Simulation summary

## a-HfO₂ (6.7 OH/nm²), reaction O-H* + Hf(MeCp)2Me2 → O-Hf(MeCp)Me2* + MeCpH (Hf(MeCp)2Me2 = dimethylbis(methylcyclopentadienyl)hafnium) at a full inhibitor layer of acetylacetone (enol) (bound by Hacac + OH* → C5H7O2* + H2O; 3.3 per nm²), less one molecule per cell,, supercell area 1.19 nm², p_gas = 10 Pa
transition-state theory on r2SCAN+rVV10 results
remark: not checked against measurements; from a constrained structure, not a true saddle; one patch of a glass that a learned potential made; with estimated vibrations
log10(A / s⁻¹) for the reaction from the adsorbed state at 250 °C: 11.9
log10 of the surface reaction rate constant relative to the adsorbed state, k in s⁻¹, T = 250 °C: -24.8